At the rev-vdW-DF2//r²SCAN+rVV10 level, the reaction Ru(dmbd)(CO)3 → Ru(CO)3* + dmbd* (Ru(dmbd)(CO)3 = tricarbonyl(2,3-dimethylbutadiene)ruthenium) at a full inhibitor layer of acetic acid (bound by AcOH → C2H3O2* + ½ H2; 5.6 per nm²) on bare TiN(100) (1.78 nm² cell) (remark: not checked against measurements; from a constrained structure, not a true saddle) shows a transition-state energy (relative to the separated reactants) of 4.17 eV and a shift of the transition-state energy by the inhibitor (inhibited less uninhibited surface, each at its best site) of 4.66 eV. According to rev-vdW-DF2//r²SCAN+rVV10, the reaction MoCp2H2 → MoH(C5H5)2* + H* (MoCp2H2 = bis(cyclopentadienyl)dihydridomolybdenum) at a full inhibitor layer of aniline (bound by aniline → C6H6N* + ½ H2; 2.0 per nm²) on clean W(110) (supercell area of 1.48 nm²) (remark: not checked against measurements; a spectator ligand has slipped on or left its metal; from a constrained structure, not a true saddle) has a transition-state energy (relative to the separated reactants) of 0.23 eV, an activation barrier (from the adsorbed state) of 1.32 eV and a shift of the transition-state energy by the inhibitor (inhibited less uninhibited surface, each at its best site) of 4.71 eV. According to r²SCAN+rVV10, the reaction [C2H3O2]* + Hf(OiPr)4 → OiPr* + [C2H3O2]Hf(OiPr)3 (Hf(OiPr)4 = tetraisopropoxohafnium) at a full inhibitor layer of acetic acid (bound by AcOH + NH2* → C2H3O2* + NH3; 4.3 per nm²) on amorphous Si3N4 with surface densities of 4.3 NH2 and 4.3 NH per nm² (supercell area of 1.16 nm²) (remark: not checked against measurements; its edge-sharing tetrahedra may be unusually reactive; one patch of a glass that a learned potential made; the slab has a lower form) has a transition-state energy (relative to the separated reactants) of 1.29 eV, a reaction energy (from the separated reactants to the adsorbed products) of -0.17 eV and a reaction energy (from the separated reactants to the separated products) of -0.42 eV. According to ωB97M-V//r²SCAN+rVV10, the reaction [C4H9O3P]H* + Hf(NMe2)4 → [C4H9O3P]Hf(NMe2)3* + HNMe2 (Hf(NMe2)4 = tetrakis(dimethylamido)hafnium) at a full inhibitor layer of butylphosphonic acid (bound by BuPO3H2 + OH* → PC4H10O3* + H2O; 4.7 per nm²) on a-Ta2O5 with a surface OH coverage of 4.7 per nm² (supercell area of 1.27 nm²) (remark: not checked against measurements; an unconfirmed saddle; one patch of a glass that a learned potential made; the slab has a lower form) has a transition-state energy (relative to the separated reactants) of 0.13 eV and an activation barrier (from the adsorbed state) of 0.96 eV. According to r²SCAN on r²SCAN+rVV10 geometries, the reaction B-O + NH3 → B-NH2 + H-O of one molecule with one B-O bond in B- and P-doped silica glass with B:P:Si = 3:2:14 (simulated as Si28B6P4O75) (one 1.36 Å bond screened for low product energy, nearest neighbours 3 O for the attacked B and 1 B plus 1 Si for the leaving O, whose bond angle is 149°) (remark: barely checked against measurements; the glass is a bond-switching model; probably about 0.2 eV too low, to judge by coupled cluster on molecules) has a transition-state energy (relative to the free gas and the empty glass) of 0.86 eV and an activation barrier (from the molecule's lowest state beside the bond) of 1.55 eV. According to optB88-vdW//r²SCAN+rVV10, the reaction O-H* + Ru(tmm)(CO)3 → O-Ru(CO)3(tmm·H)* (Ru(tmm)(CO)3 = tricarbonyl(trimethylenemethane)ruthenium) at a full inhibitor layer of butylphosphonic acid (bound by BuPO3H2 + OH* → PC4H10O3* + H2O; 4.5 per nm²), less one molecule per cell, on hydroxylated m-ZrO2(-111) slab carrying 4.5 bridging OH per nm² (supercell area of 1.33 nm²) (remark: not checked against measurements; a higher saddle may lie on the way; from a constrained structure, not a true saddle; the reference layer relaxed to a lower form; the true top may be higher) has a transition-state energy (relative to the separated reactants) of 2.47 eV, an activation barrier (from the adsorbed state) of 3.24 eV and a shift of the transition-state energy by the inhibitor (inhibited less uninhibited surface, each at its best site) of 2.35 eV. According to r²SCAN+rVV10, the reaction O-[C3H9Si]* + ZnEt2 → O-ZnEt* + [C3H9Si]Et (ZnEt2 = diethylzinc) at a full inhibitor layer of (dimethylamino)trimethylsilane (bound by SiMe3(NMe2) + H* → SiC3H9* + C2H7N; 2.8 per nm²), less one molecule per cell, on a-SiO2 with a surface OH coverage of 4.1 per nm² (supercell area of 1.45 nm²) (remark: not checked against measurements; one patch of a glass that a learned potential made; the slab has a lower form) has a transition-state energy (relative to the separated reactants) of 1.42 eV, an activation barrier (from the adsorbed state) of 2.21 eV, a reaction energy (from the separated reactants to the adsorbed products) of -0.52 eV and a reaction energy (from the separated reactants to the separated products) of 0.05 eV. According to rev-vdW-DF2 on r²SCAN+rVV10 geometries, the reaction Si-O + H2 → Si-H + H-O of one molecule with one Si-O bond in FSG (SiOF) with 7 at.% F (modeled as Si36F8O68) (on average for 3 bonds taken as representative) (remark: barely checked against measurements; the glass is a bond-switching model; probably about 0.2 eV too low, to judge by coupled cluster on molecules; at some sites a higher saddle may lie on the way) has a transition-state energy (relative to the free gas and the empty glass) of 2.57 eV and an activation barrier (from the molecule's lowest state beside the bond) of 2.72 eV. According to PBE0-D3(BJ) on r²SCAN+rVV10 geometries, the reaction Si-H + H2S → Si-SH + H2 of one molecule with one Si-H bond in a-SiCN:H with 39 at.% H (modeled as Si36N22C28H54) (Si–H 1.5 Å, one bond taken as typical, target Si bearing 1 H, 1 N and 2 C, outgoing H linked to 1 Si) (remark: barely checked against measurements; the glass is a bond-switching model; probably about 0.2 eV too low, to judge by coupled cluster on molecules) has a transition-state energy (relative to the free gas and the empty glass) of 1.70 eV and an activation barrier (from the molecule's lowest state beside the bond) of 2.21 eV. According to PBE0-D3(BJ) on r²SCAN+rVV10 geometries, the reaction Si-O + HBr → Si-Br + H-O of one molecule with one Si-O bond in Si22C22O33H66 supercell representing low-k OSG (SiCOH) with one terminal methyl per Si (on average for 3 bonds taken as representative) (remark: barely checked against measurements; the glass is a bond-switching model; probably about 0.2 eV too low, to judge by coupled cluster on molecules) has a transition-state energy (relative to the free gas and the empty glass) of 1.19 eV and an activation barrier (from the molecule's lowest state beside the bond) of 1.36 eV. According to ωB97M-V//r²SCAN+rVV10, the reaction O-H* + MoO2Br2 → O-MoOBr2(OH)* on a-Al2O3 with a surface OH coverage of 7.2 per nm² (supercell area of 1.11 nm²) (remark: r2SCAN+rVV10 missed its lab check on barriers; one patch of a glass that a learned potential made; the slab has a lower form) has a transition-state energy (relative to the separated reactants) of -0.59 eV. According to optB88-vdW//r²SCAN+rVV10, the reaction [C5H4N]* + Ru(EtCp)2 → EtCp* + [C5H4N]Ru(EtCp)* (Ru(EtCp)2 = bis(ethylcyclopentadienyl)ruthenium) at a full inhibitor layer of pyridine (bound by pyridine → C5H4N* + ½ H2; 4.6 per nm²), less one molecule per cell, on clean Mo(110) (supercell area of 1.54 nm²) (remark: not checked against measurements; from a constrained structure, not a true saddle) has a transition-state energy (relative to the separated reactants) of 2.90 eV and an activation barrier (from the adsorbed state) of 4.00 eV. At the rev-vdW-DF2 on r²SCAN+rVV10 geometries level, the reaction Si-Si + NH3 → Si-NH2 + H-Si of one molecule with one Si-Si bond in hydrogenated amorphous silicon, with 10% H (modelled as H12Si108) (at one 2.36 Å bond picked as typical, with the attacked Si bonded to 4 Si, and the leaving Si to 4 Si at angles of 88°, 102° and 111° to the bond) (remark: barely checked against measurements; a learned potential made the glass; other bonds change too; some cells of the glass have a lower form; probably about 0.2 eV too low, to judge by coupled cluster on molecules; a higher saddle may lie on the way) shows a transition-state energy (relative to the free gas and the empty glass) of 3.13 eV. According to r²SCAN+rVV10, the reaction O-H* + HfCl4 → O-HfCl3* + HCl at a full inhibitor layer of trimethoxy(phenyl)silane (bound by SiPh(OMe)3 + H* → SiC8H11O2* + CH4O; 2.5 per nm²) on a-HfO2 with a surface OH coverage of 6.7 per nm² (supercell area of 1.19 nm²) (remark: not checked against measurements; an unconfirmed saddle; one patch of a glass that a learned potential made; other bonds change too) has a transition-state energy (relative to the separated reactants) of 0.39 eV, an activation barrier (from the adsorbed state) of 1.38 eV and a shift of the transition-state energy by the inhibitor (inhibited less uninhibited surface, each at its best site) of 2.03 eV. At the optB88-vdW//r²SCAN+rVV10 level, the reaction O-H* + Hf(NMe2)4 → O-Hf(NMe2)3* + HNMe2 (Hf(NMe2)4 = tetrakis(dimethylamido)hafnium) at a full inhibitor layer of bis(dimethylamino)dimethylsilane (bound by SiMe2(NMe2)2 + H* → SiC4H12N* + C2H7N; 2.0 per nm²) on amorphous TiO2 with 4.1 OH per nm² (1.46 nm² cell) (remark: not checked against measurements; from a constrained structure, not a true saddle; one patch of a glass that a learned potential made; the true top may be higher) shows a transition-state energy (relative to the separated reactants) of -0.48 eV, an activation barrier (from the adsorbed state) of 0.68 eV and a shift of the transition-state energy by the inhibitor (inhibited less uninhibited surface, each at its best site) of 1.69 eV. At the rev-vdW-DF2//r²SCAN+rVV10 level, the reaction Ru(EtCp)(NC4H4) → C11H12NRu* + H* (by C-H scission; Ru(EtCp)(NC4H4) = (ethylcyclopentadienyl)(pyrrolyl)ruthenium) on bare Co(0001) (0.84 nm² cell) (remark: r2SCAN+rVV10 missed its lab check on barriers; a higher saddle may lie on the way; crowded by its periodic images) shows a transition-state energy (relative to the separated reactants) of -1.46 eV. According to r²SCAN+rVV10, the reaction Ru(EtCp)2 → Ru(EtCp)* + EtCp* (Ru(EtCp)2 = bis(ethylcyclopentadienyl)ruthenium) at a full inhibitor layer of 3-hexyne (bound by hexyne → C6H9* + ½ H2; 2.7 per nm²) on clean Cu(111) (supercell area of 1.48 nm²) (remark: not checked against measurements; a surface atom is drawn up, over an unknown barrier; from a constrained structure, not a true saddle) has a transition-state energy (relative to the separated reactants) of 3.38 eV, an activation barrier (from the adsorbed state) of 4.06 eV and a shift of the transition-state energy by the inhibitor (inhibited less uninhibited surface, each at its best site) of 3.52 eV. According to r²SCAN on r²SCAN+rVV10 geometries, the reaction B-N + NH3 → B-NH2 + H-N of one molecule with one B-N bond in amorphous SiBCN network in which 8% of the atoms are hydrogen (simulation cell Si28B24N54C8H10) (cleaving one typical 1.44 Å bond, attacked B center with 2 N and 1 C ligands, leaving N linked to 2 B and 1 Si, angles to the bond at the leaving atom 98° and 129°) (remark: barely checked against measurements; the glass is a bond-switching model; this glass's gap and easiest reactions may be those of defects; probably about 0.2 eV too low, to judge by coupled cluster on molecules; the attacked bond doesn't fully break) has a transition-state energy (relative to the free gas and the empty glass) of 1.23 eV and an activation barrier (from the molecule's lowest state beside the bond) of 1.24 eV. According to r²SCAN+rVV10, the reaction O-H* + Ru(EtCp)2 → O-Ru(EtCp)* + EtCpH (Ru(EtCp)2 = bis(ethylcyclopentadienyl)ruthenium) at a full inhibitor layer of (dimethylamino)trimethylsilane (bound by SiMe3(NMe2) + H* → SiC3H9* + C2H7N; 3.4 per nm²), less one molecule per cell, on Si(100)-(2×1) surface with one OH and one H per dimer and all OH groups aligned on one side of the row (supercell area of 1.18 nm²) (remark: not checked against measurements; a higher saddle may lie on the way; a spectator ligand has slipped on or left its metal; an unconfirmed saddle) has a transition-state energy (relative to the separated reactants) of 2.93 eV and an activation barrier (from the adsorbed state) of 3.86 eV. At the optB88-vdW//r²SCAN+rVV10 level, the reaction HfCp(NMe2)3 → C11H22HfN3* + H* (by C-H scission; HfCp(NMe2)3 = (cyclopentadienyl)tris(dimethylamido)hafnium) at a full inhibitor layer of butylamine (bound by BuNH2 → C4H10N* + ½ H2; 2.5 per nm²) on clean Ru(0001) (supercell area of 1.57 nm²) (remark: not checked against measurements; the inhibitors move aside, over an unknown barrier) shows a transition-state energy (relative to the separated reactants) of 0.36 eV, an activation barrier (from the adsorbed state) of 1.45 eV, a shift of the transition-state energy by the inhibitor (inhibited less uninhibited surface, each at its best site) of 2.54 eV and a reaction energy (from the separated reactants to the adsorbed products) of -0.80 eV. According to r²SCAN+rVV10, the reaction Si-N + HF → Si-F + H-N of one molecule with one Si-N bond in Si4O5N2 (amorphous) (N bound to 3 Si is displaced from Si with 2 O and 2 N ligands, at a single representative 1.73 Å bond forming Si–N–Si angles of 107° and 129°) (remark: barely checked against measurements; a learned potential made the glass; probably about 0.2 eV too low, to judge by coupled cluster on molecules; the attacked bond doesn't fully break) has a transition-state energy (relative to the free gas and the empty glass) of 0.86 eV and an activation barrier (from the molecule's lowest state beside the bond) of 1.33 eV. At the r²SCAN+rVV10 level, the reaction Si-N + H2 → Si-H + H-N of one molecule with one Si-N bond in amorphous SiOCN network in which 11% of the atoms are hydrogen (simulation cell Si40O40N18C10H14) (for one 1.73 Å Si–N bond chosen for a low-energy transition state, attacked Si bonded to 2 O, 1 N and 1 C, leaving N bonded to 3 Si at 107° and 135° to that bond) (remark: barely checked against measurements; the glass is a bond-switching model; probably about 0.2 eV too low, to judge by coupled cluster on molecules; the highest of 2 saddles; the attacked bond doesn't fully break) shows a transition-state energy (relative to the free gas and the empty glass) of 2.02 eV and an activation barrier (from the molecule's lowest state beside the bond) of 2.14 eV.